Computed values

We ran r2SCAN on interstitial Zn at the As core of the 90° Shockley partial in GaAs in F-43m (Burgers vector 1/6⟨112⟩, line along ⟨110⟩, glide plane (111), core structure: glide set, with the double-period reconstruction, one defect per 16.0 Å of line) (remark: not checked against measurements) and found that its +2/0 charge-state transition energy in the bulk crystal, away from the dislocation, referenced to the bulk valence band edge is 0.55 eV.